The (001) surface of HfNBr in Pmmn was studied in DFT (r2SCAN), where its surface energy equals 0.03 J/m2.